Simulation summary

DFT-r2SCAN gives MgB12C2 (C2/c, monoclinic) an occupation n_2p per B atom of 2.4, an occupation n_2p per C atom of 3.4 and a C 2p-band center vs. VBM (occupied states) of -3.62 eV.
r2SCAN+U+rVV10 predicts that the molybdenum fluoride MoF5 (C2/c, monoclinic) has an occupation n_4d per Mo atom of 3.1, a Mo 4d-band center vs. VBM (occupied states) of -5.15 eV, an occupation n_2p per F atom of 5.4 and a F 2p-band center vs. VBM (occupied states) of -4.18 eV.
DFT-r2SCAN gives the La-Ag-Al compound LaAgAl2 (R-3m, rhombohedral) an occupation n_3p per Al atom of 2.3 and a centre of gravity of the occupied Al 3p states with respect to the Fermi energy of -2.80 eV.
r2SCAN+rVV10 predicts that C8H10N8O2 (P21/c, monoclinic) has an occupation n_2p per C atom of 2.7, a C 2p-band center vs. VBM (occupied states) of -4.77 eV, an occupation n_1s per H atom of 0.5, a H 1s-band center vs. VBM (occupied states) of -6.43 eV, an occupation n_2p per O atom of 5.1 and an O 2p-band center vs. VBM (occupied states) of -3.62 eV.
DFT-r2SCAN predicts that the lanthanum iridium copper antimonide La2Ir3CuSb4 (P-4m2, tetragonal) has an occupation n_5d per La atom of 2.2, a centre of gravity of the occupied La 5d states with respect to the Fermi energy of -2.55 eV, an occupation n_4f per La atom of 0.2, a centre of gravity of the occupied La 4f states with respect to the Fermi energy of -1.65 eV, an occupation n_5d per Ir atom of 8.2 and a centre of gravity of the occupied Ir 5d states with respect to the Fermi energy of -2.86 eV.
DFT-r2SCAN predicts that the tantalum aluminum boride Ta5Al3B (P63/mcm, hexagonal) has an occupation n_5d per Ta atom of 4.0, a centre of gravity of the occupied Ta 5d states with respect to the Fermi energy of -2.35 eV, an occupation n_3p per Al atom of 2.3, a centre of gravity of the occupied Al 3p states with respect to the Fermi energy of -2.84 eV, an occupation n_2p per B atom of 2.5 and a centre of gravity of the occupied B 2p states with respect to the Fermi energy of -3.58 eV.
r2SCAN+rVV10 predicts that C16H14N8S2 (P21/c, monoclinic) has an occupation n_3p per S atom of 3.9 and a S 3p-band center vs. VBM (occupied states) of -3.00 eV.
r2SCAN+rVV10 gives C14H11O4Rb (C2/c, monoclinic) an occupation n_4p per Rb atom of 6.0, a Rb 4p-band center vs. VBM (occupied states) of -8.52 eV, an occupation n_1s per H atom of 0.7, a H 1s-band center vs. VBM (occupied states) of -5.33 eV, an occupation n_2p per C atom of 2.7 and a C 2p-band center vs. VBM (occupied states) of -4.19 eV.
r2SCAN+rVV10 predicts that W2MoTe4Se2 (P-6m2, hexagonal) has an occupation n_5p per Te atom of 4.1, a Te 5p-band center vs. VBM (occupied states) of -3.28 eV, an occupation n_4p per Se atom of 4.2 and a Se 4p-band center vs. VBM (occupied states) of -3.83 eV.
DFT-r2SCAN gives Ca7Y (Fm-3m) an occupation n_4d per Y atom of 2.3 and a centre of gravity of the occupied Y 4d states with respect to the Fermi energy of -0.63 eV.
r2SCAN+U gives Ca2LaCu2GaO7 (Ima2, orthorhombic) an occupation n_4s per Ga atom of 0.5, a Ga 4s-band center vs. VBM (occupied states) of -5.80 eV, an occupation n_4p per Ga atom of 0.8, a Ga 4p-band center vs. VBM (occupied states) of -3.54 eV, an occupation n_2p per O atom of 5.1 and an O 2p-band center vs. VBM (occupied states) of -2.48 eV.
DFT-r2SCAN predicts that La2Rh4Sb3Te (P-4m2, tetragonal) has an occupation n_5p per Te atom of 3.9 and a centre of gravity of the occupied Te 5p states with respect to the Fermi energy of -4.96 eV.
DFT-r2SCAN predicts that the Au-Al-Bi compound Au8Al2Bi (C2/m, monoclinic) has an occupation n_5d per Au atom of 9.7, a centre of gravity of the occupied Au 5d states with respect to the Fermi energy of -4.96 eV, an occupation n_3p per Al atom of 2.4, a centre of gravity of the occupied Al 3p states with respect to the Fermi energy of -4.78 eV, an occupation n_6s per Bi atom of 2.0 and a centre of gravity of the occupied Bi 6s states with respect to the Fermi energy of -11.13 eV.
DFT-r2SCAN gives the calcium lanthanum hafnium oxide CaLa2HfO6 (R3, rhombohedral) an occupation n_2p per O atom of 4.9 and an O 2p-band center vs. VBM (occupied states) of -1.40 eV.
DFT-r2SCAN predicts that V2Cu (P21/m) has an occupation n_3d per V atom of 4.0, a centre of gravity of the occupied V 3d states with respect to the Fermi energy of -1.60 eV, an occupation n_3d per Cu atom of 9.7 and a centre of gravity of the occupied Cu 3d states with respect to the Fermi energy of -3.52 eV.
DFT-r2SCAN gives the V-Rh-Zn compound VRh4Zn3 (Pmmm, orthorhombic) an occupation n_3d per V atom of 3.7, a centre of gravity of the occupied V 3d states with respect to the Fermi energy of -2.94 eV, an occupation n_4d per Rh atom of 8.6, a centre of gravity of the occupied Rh 4d states with respect to the Fermi energy of -2.62 eV, an occupation n_3d per Zn atom of 10 and a centre of gravity of the occupied Zn 3d states with respect to the Fermi energy of -7.00 eV.
DFT-r2SCAN predicts that the calcium nickel antimonide CaNi2Sb2 (C2/m, monoclinic) has an occupation n_3d per Ni atom of 9.0, a centre of gravity of the occupied Ni 3d states with respect to the Fermi energy of -1.90 eV, an occupation n_5s per Sb atom of 1.7, a centre of gravity of the occupied Sb 5s states with respect to the Fermi energy of -10.17 eV, an occupation n_5p per Sb atom of 3.9 and a centre of gravity of the occupied Sb 5p states with respect to the Fermi energy of -3.81 eV.
r2SCAN+U predicts that BiNi2BP2O10 (P21/m) has an occupation n_2p per B atom of 1.0, a B 2p-band center vs. VBM (occupied states) of -6.13 eV, an occupation n_3p per P atom of 1.1, a P 3p-band center vs. VBM (occupied states) of -5.61 eV, an occupation n_2p per O atom of 5.1 and an O 2p-band center vs. VBM (occupied states) of -3.24 eV.
DFT-r2SCAN predicts that the potassium thallium silver fluoride KTl2AgF8 (Pmmm, orthorhombic) has an occupation n_4d per Ag atom of 9.9, an Ag 4d-band center vs. VBM (occupied states) of -0.45 eV, an occupation n_2p per F atom of 5.6 and a F 2p-band center vs. VBM (occupied states) of -3.46 eV.
DFT-r2SCAN predicts that the Sr-Ni-Pt-Ga compound SrNiPt2Ga4 (R-3m, rhombohedral) has an occupation n_3d per Ni atom of 8.9, a centre of gravity of the occupied Ni 3d states with respect to the Fermi energy of -1.95 eV, an occupation n_5d per Pt atom of 9.0, a centre of gravity of the occupied Pt 5d states with respect to the Fermi energy of -3.97 eV, an occupation n_4s per Ga atom of 1.2 and a centre of gravity of the occupied Ga 4s states with respect to the Fermi energy of -6.87 eV.
DFT-r2SCAN gives ordered Zr2CoAs0.5P0.5 (Pm, monoclinic) an occupation n_4d per Zr atom of 3.1, a centre of gravity of the occupied Zr 4d states with respect to the Fermi energy of -2.08 eV, an occupation n_3d per Co atom of 7.8, a centre of gravity of the occupied Co 3d states with respect to the Fermi energy of -1.96 eV, an occupation n_4s per As atom of 1.5 and a centre of gravity of the occupied As 4s states with respect to the Fermi energy of -11.98 eV.
DFT-r2SCAN predicts that MgIn4 (I4/m) has an occupation n_5s per In atom of 1.3, a centre of gravity of the occupied In 5s states with respect to the Fermi energy of -4.77 eV, an occupation n_5p per In atom of 2.0 and a centre of gravity of the occupied In 5p states with respect to the Fermi energy of -3.49 eV.
r2SCAN+U predicts that NiP4O11 (P21/c, monoclinic) has an occupation n_3d per Ni atom of 8.1, a Ni 3d-band center vs. VBM (occupied states) of -1.62 eV, an occupation n_3p per P atom of 1.1, a P 3p-band center vs. VBM (occupied states) of -6.36 eV, an occupation n_2p per O atom of 4.9 and an O 2p-band center vs. VBM (occupied states) of -3.60 eV.
DFT-r2SCAN predicts that Sr2Pd4AgSb3 (P-4m2) has an occupation n_4d per Pd atom of 9.4, a centre of gravity of the occupied Pd 4d states with respect to the Fermi energy of -3.11 eV, an occupation n_4d per Ag atom of 9.9, a centre of gravity of the occupied Ag 4d states with respect to the Fermi energy of -4.65 eV, an occupation n_5s per Sb atom of 1.6 and a centre of gravity of the occupied Sb 5s states with respect to the Fermi energy of -9.81 eV.